Computed values

Within PBEsol, YCoC in P42/mmc is found to have an atomic volume of 14.6 Å³/atom.
Mn2CrHf2N5 in P2_1/m, monoclinic was studied in r2SCAN+rVV10, where its ΔEf equals -1.26 eV per atom.
Within r²SCAN, Sr3Mo2O5N2 in I4/mmm is found to have a net spin moment of 0.00 μ_B/atom.
Sc2O2Se in P-3m1, trigonal was studied in r²SCAN, where its ΔEf equals -3.22 eV per atom.
YCoGa in P-62m, hexagonal was studied in r²SCAN, where its net spin moment equals 0.00 μ_B/atom.
Within r²SCAN, SrIr2Ga2 in I4/mmm, tetragonal is found to have a ΔEf of -0.58 eV per atom.
LiHf2N2Cl2 in R-3m was studied in r²SCAN, where its atomic volume equals 15.8 Å³/atom.
Ba2TeSe3 in C2, monoclinic was studied in r2SCAN+rVV10, where its theoretical density equals 5.38 g/cm^3 and its cohesive energy equals 4.08 eV per atom.